## In3AlP3Sb in Amm2
DFT-r2SCAN results
lattice parameter along the a axis: 4.229 angstrom
lattice parameter b: 8.402 angstrom
c-axis lattice parameter: 11.94 angstrom
crystallographic density Dx: 4.587 g/cc
⟨dNN⟩: 2.498 angstrom
mean nearest-neighbour (NN) distance of phosphorus for a coordination number of 4: 2.546 angstrom

## Zn3Mg3S5Se in P3m1, trigonal, Hg dopant on a Zn site (site 3 of 3), 1/9 substitution
DFT-r2SCAN results
substitutional energy: 1.49 eV

## AgTcO4 (silver pertechnetate) in I4_1/a, tetragonal, (001) slab, film thickness 11.1 Å
SevenNet-0 (machine-learned potential) results
specific surface energy: 0.13 J m-2

## NiIrTi2Si2(100) surface in Pmn2_1, orthorhombic, film thickness 3.7 Å
DFT-r2SCAN results
calculated energy band gap: 0.00 eV

## Al9AuCoCa in P-6m2, hexagonal, Ga dopant on an Al site (10-fold site), 1/18 substitution
PET-MAD-S 1.6 (machine-learned potential) results
substitutional energy: 0.15 eV

## InAs (indium(III) arsenide) in R-3m, rhombohedral, with +0.8% equibiaxial strain applied parallel to (111)
WC results
electronic DOS in a window of about ±0.4 eV centered on the Fermi energy: 0.523 states/eV per atom

## Al2NiTi3Hf3 in Amm2, orthorhombic
DFT-PBEsol results
formation enthalpy: -0.29 eV per atom

## ZnMgO2 in R-3m, rhombohedral, neutral Mg vacancy, biaxially strained by +2.4% in the (0001) plane ({111} in cubic notation), cell of 28 atoms, elemental reference states
SevenNet-l3i5 (machine-learned potential) results
energy of formation: 6.55 eV

## SnGeS4 in I4_1/a, tetragonal, two-dimensional crystal, 2 layers thick
DFT (LDA) results
remark: doubtful
hole effective mass (harmonic mean over directions): 0.733 m0

## GaAlIn2Sb4 in I-42m, tetragonal
DFT (LDA) results
formation enthalpy: -0.11 eV per atom

## In2SeS in P3m1, trigonal, neutral S antisite on the Se site (site 2 of 2), 32-atom cell, μi = μi(pure element)
PBE+D3(BJ) results
energy of formation: -0.26 eV

## beta-zirconium nitride chloride
DFT (LDA) results
hole effective mass (harmonic mean over directions): 0.893 m0